Relaxed structures from a DFT study of HF adsorbed on Al/Cu-terminated θ-CuAl2(101)

They can include metastable forms and reference structures, such as a clean host or a free molecule. Learned potentials proposed many of the starting structures, and made any amorphous part.

A slab (Al48Cu24FH), relaxed in rev-vdW-DF2 with the first 30 atoms held:
74
Lattice="12.0884 0 0 -3.0221 11.6434 0 0 0 22.5" pbc="T T F"
Al 3.979 2.763 6
Al 10.023 2.763 6
Al 0.957 6.644 6
Al 7.001 6.644 6
Al -2.065 10.525 6
Al 3.979 10.525 6
Cu 0 1.254 6.348
Cu 6.044 1.254 6.348
Cu 3.022 5.135 6.348
Cu 9.066 5.135 6.348
Cu 0 9.016 6.348
Cu 6.044 9.016 6.348
Al 0.957 3.626 6.696
Al 7.001 3.626 6.696
Al 3.979 7.507 6.696
Al 10.023 7.507 6.696
Al 0.957 11.388 6.696
Al 7.001 11.388 6.696
Al 2.065 1.235 7.896
Al 8.11 1.235 7.896
Al -0.957 5.116 7.896
Al 5.088 5.116 7.896
Al 2.065 8.997 7.896
Al 8.11 8.997 7.896
Cu 3.022 3.607 8.244
Cu 9.066 3.607 8.244
Cu 0 7.488 8.244
Cu 6.044 7.488 8.244
Cu 3.022 11.369 8.244
Cu 9.066 11.369 8.244
Al 5.073 2.085 8.59
Al 11.116 2.084 8.593
Al 2.053 5.965 8.591
Al 8.092 5.963 8.59
Al -0.972 9.847 8.588
Al 5.072 9.843 8.591
Al 0.971 3.564 9.758
Al 7.013 3.565 9.759
Al 3.993 7.447 9.758
Al 10.032 7.446 9.751
Al 0.965 11.333 9.761
Al 7.01 11.327 9.757
Cu 3.014 2.042 10.146
Cu 9.053 2.042 10.147
Cu -0.01 5.923 10.148
Cu 6.034 5.924 10.148
Cu 3.017 9.808 10.148
Cu 9.056 9.813 10.157
Al 0.965 0.504 10.496
Al 7.018 0.491 10.509
Al 3.991 4.373 10.51
Al 10.031 4.378 10.505
Al 0.984 8.249 10.504
Al 7.009 8.267 10.515
Al 11.087 2.002 11.65
Al -0.979 9.746 11.619
Al 5.044 1.986 11.653
Al 2.032 5.879 11.65
Al 8.069 5.881 11.65
Al 5.071 9.764 11.657
Cu 3.022 0.425 12.05
Cu 9.101 0.423 12.034
Cu 0.027 4.308 12.031
Cu 6.07 4.303 12.032
Cu 3.057 8.195 12.034
Cu 9.087 8.191 12.023
Al 1.674 2.521 12.342
Al 7.711 2.513 12.349
Al -1.356 6.407 12.341
Al 4.698 6.404 12.346
Al 1.68 10.302 12.34
Al 7.786 10.344 12.385
H 1.183 0.077 13.686
F -2.578 11.361 14.188

A slab (Al48Cu24FH), relaxed in rev-vdW-DF2 with the first 30 atoms held:
74
Lattice="12.0884 0 0 -3.0221 11.6434 0 0 0 22.5" pbc="T T F"
Al 3.979 2.763 6
Al 10.023 2.763 6
Al 0.957 6.644 6
Al 7.001 6.644 6
Al -2.065 10.525 6
Al 3.979 10.525 6
Cu 0 1.254 6.348
Cu 6.044 1.254 6.348
Cu 3.022 5.135 6.348
Cu 9.066 5.135 6.348
Cu 0 9.016 6.348
Cu 6.044 9.016 6.348
Al 0.957 3.626 6.696
Al 7.001 3.626 6.696
Al 3.979 7.507 6.696
Al 10.023 7.507 6.696
Al 0.957 11.388 6.696
Al 7.001 11.388 6.696
Al 2.065 1.235 7.896
Al 8.11 1.235 7.896
Al -0.957 5.116 7.896
Al 5.088 5.116 7.896
Al 2.065 8.997 7.896
Al 8.11 8.997 7.896
Cu 3.022 3.607 8.244
Cu 9.066 3.607 8.244
Cu 0 7.488 8.244
Cu 6.044 7.488 8.244
Cu 3.022 11.369 8.244
Cu 9.066 11.369 8.244
Al 5.073 2.081 8.59
Al 11.117 2.085 8.589
Al 2.051 5.966 8.59
Al 8.094 5.965 8.593
Al -0.969 9.846 8.592
Al 5.07 9.844 8.59
Al 0.965 3.571 9.761
Al 7.01 3.565 9.757
Al 3.991 7.447 9.759
Al 10.038 7.445 9.758
Al 0.972 11.328 9.758
Al 7.01 11.327 9.751
Cu 3.017 2.046 10.148
Cu -0.008 5.923 10.145
Cu 6.031 5.924 10.148
Cu 3.012 9.805 10.148
Cu 9.057 9.804 10.148
Cu 9.056 2.051 10.157
Al 0.984 0.487 10.504
Al 7.01 0.504 10.515
Al 3.996 4.372 10.509
Al 10.031 4.385 10.496
Al 0.969 8.254 10.509
Al 7.009 8.259 10.505
Al 11.11 1.984 11.619
Al 5.07 2.002 11.657
Al 2.022 5.868 11.653
Al 8.065 5.882 11.651
Al -0.991 9.76 11.65
Al 5.047 9.762 11.65
Cu 3.056 0.433 12.034
Cu 9.088 0.429 12.023
Cu 0.001 4.306 12.049
Cu 6.079 4.304 12.034
Cu 3.048 8.184 12.032
Cu 9.093 8.189 12.031
Al 1.68 2.54 12.34
Al -1.347 6.403 12.341
Al 4.689 6.394 12.349
Al 1.676 10.285 12.346
Al 7.71 10.288 12.342
Al 7.783 2.579 12.384
H 10.257 3.955 13.688
F 9.521 3.599 14.195

A slab (Al48Cu24FH), relaxed in rev-vdW-DF2 with the first 30 atoms held:
74
Lattice="12.0884 0 0 -3.0221 11.6434 0 0 0 22.5" pbc="T T F"
Al 3.979 2.763 6
Al 10.023 2.763 6
Al 0.957 6.644 6
Al 7.001 6.644 6
Al -2.065 10.525 6
Al 3.979 10.525 6
Cu 0 1.254 6.348
Cu 6.044 1.254 6.348
Cu 3.022 5.135 6.348
Cu 9.066 5.135 6.348
Cu 0 9.016 6.348
Cu 6.044 9.016 6.348
Al 0.957 3.626 6.696
Al 7.001 3.626 6.696
Al 3.979 7.507 6.696
Al 10.023 7.507 6.696
Al 0.957 11.388 6.696
Al 7.001 11.388 6.696
Al 2.065 1.235 7.896
Al 8.11 1.235 7.896
Al -0.957 5.116 7.896
Al 5.088 5.116 7.896
Al 2.065 8.997 7.896
Al 8.11 8.997 7.896
Cu 3.022 3.607 8.244
Cu 9.066 3.607 8.244
Cu 0 7.488 8.244
Cu 6.044 7.488 8.244
Cu 3.022 11.369 8.244
Cu 9.066 11.369 8.244
Al 5.073 2.084 8.59
Al 11.115 2.083 8.592
Al 2.049 5.963 8.591
Al 8.094 5.965 8.59
Al -0.976 9.844 8.588
Al 5.071 9.846 8.591
Al 0.964 11.329 9.75
Al 0.969 3.564 9.76
Al 7.014 3.567 9.755
Al 3.989 7.446 9.756
Al 10.034 7.445 9.758
Al 7.01 11.328 9.756
Cu 3.009 2.042 10.146
Cu -0.013 5.921 10.149
Cu 6.032 5.924 10.148
Cu 3.009 9.807 10.15
Cu 9.05 9.804 10.147
Cu 9.053 2.043 10.15
Al 0.967 0.492 10.505
Al 7.007 0.497 10.508
Al 3.988 4.375 10.507
Al 10.034 4.372 10.507
Al 0.965 8.25 10.506
Al 7.008 8.256 10.507
Al 5.044 2.001 11.649
Al -1.003 9.756 11.643
Al 11.09 1.991 11.652
Al 2.025 5.875 11.651
Al 8.069 5.875 11.65
Al 5.045 9.758 11.654
Cu 3.049 0.423 12.029
Cu 9.087 0.425 12.031
Cu 0.027 4.301 12.034
Cu 6.068 4.307 12.029
Cu 3.044 8.186 12.03
Cu 9.088 8.186 12.031
Al -1.358 6.395 12.347
Al 4.689 6.402 12.347
Al 1.66 10.276 12.332
Al 7.709 10.282 12.346
Al 1.664 2.504 12.356
Al 7.703 2.515 12.355
H 4.125 0.835 14.259
F 4.578 1.255 14.98

A slab (Al48Cu24FH), relaxed in rev-vdW-DF2 with the first 30 atoms held:
74
Lattice="12.0884 0 0 -3.0221 11.6434 0 0 0 22.5" pbc="T T F"
Al 3.979 2.763 6
Al 10.023 2.763 6
Al 0.957 6.644 6
Al 7.001 6.644 6
Al -2.065 10.525 6
Al 3.979 10.525 6
Cu 0 1.254 6.348
Cu 6.044 1.254 6.348
Cu 3.022 5.135 6.348
Cu 9.066 5.135 6.348
Cu 0 9.016 6.348
Cu 6.044 9.016 6.348
Al 0.957 3.626 6.696
Al 7.001 3.626 6.696
Al 3.979 7.507 6.696
Al 10.023 7.507 6.696
Al 0.957 11.388 6.696
Al 7.001 11.388 6.696
Al 2.065 1.235 7.896
Al 8.11 1.235 7.896
Al -0.957 5.116 7.896
Al 5.088 5.116 7.896
Al 2.065 8.997 7.896
Al 8.11 8.997 7.896
Cu 3.022 3.607 8.244
Cu 9.066 3.607 8.244
Cu 0 7.488 8.244
Cu 6.044 7.488 8.244
Cu 3.022 11.369 8.244
Cu 9.066 11.369 8.244
Al 5.072 2.083 8.59
Al 11.115 2.081 8.591
Al 2.049 5.965 8.591
Al 8.091 5.963 8.588
Al -0.971 9.847 8.59
Al 5.071 9.845 8.592
Al 0.966 3.565 9.756
Al 7.012 3.564 9.758
Al 3.988 7.447 9.756
Al 10.03 7.448 9.75
Al 0.97 11.329 9.755
Al 7.014 11.326 9.76
Cu 3.01 2.043 10.148
Cu 9.054 2.04 10.149
Cu -0.013 5.926 10.15
Cu 6.028 5.923 10.147
Cu 3.009 9.805 10.15
Cu 9.054 9.805 10.145
Al 0.966 0.494 10.508
Al 7.012 0.49 10.507
Al 3.986 4.374 10.507
Al 10.031 4.369 10.506
Al 0.963 8.26 10.508
Al 7.011 8.254 10.504
Al 5.047 1.993 11.65
Al 8.063 5.875 11.643
Al -1 9.763 11.649
Al 11.091 1.994 11.651
Al 2.023 5.876 11.654
Al 5.046 9.754 11.652
Cu 3.046 0.426 12.029
Cu 9.094 0.419 12.034
Cu 0.022 4.305 12.03
Cu 6.066 4.304 12.031
Cu 3.043 8.187 12.031
Cu 9.093 8.186 12.029
Al 1.667 2.521 12.347
Al 7.708 2.514 12.347
Al -1.363 6.395 12.332
Al 4.687 6.401 12.346
Al 1.659 10.278 12.354
Al 7.708 10.266 12.356
H -1.924 8.617 14.251
F -1.461 9.04 14.964
